Computed values

When the fragmentation of surface-bound Ti(CH3)Cl into surface-bound TiCl and CH3 on the Si-terminated (021) plane of C49-type TiSi2 (a shortest, b longest) is calculated with rev-vdW-DF2 (remark: the barrier may be too low, as DFT didn't follow the whole path), the Ti-C distance in the transition state (breaking bond) is 3.12 Å, the magnitude of the transition state's imaginary frequency (rigid slab) is 45 cm-1, the net Bader charge on the adsorbate in the transition state is 0.02 e and the zero-point correction to the forward barrier is 0.00 eV.

We ran rev-vdW-DF2 on the reaction Ti(CH3)Cl* → TiCl* + CH3* on Al-terminated γ-TiAl(110) and found that its Ti-C distance in the transition state (breaking bond) is 3.54 Å, its magnitude of the transition state's imaginary frequency (rigid slab) is 51 cm-1, its net Bader charge on the adsorbate in the transition state is -0.46 e and its zero-point correction to the forward barrier is -0.02 eV.

When the reaction Ti(CH3CH(CH2)CH3)(N(CH3)2)2Cl* → Ti(N(CH3)2)2Cl* + CH3CH(CH2)CH3* on Al-terminated Al3Ti(110) is calculated with rev-vdW-DF2, the Ti-C distance in the transition state (breaking bond) is 2.51 Å, the magnitude of the transition state's imaginary frequency (rigid slab) is 88 cm-1, the net Bader charge on the adsorbate in the transition state is -1.31 e and the zero-point correction to the forward barrier is -0.06 eV.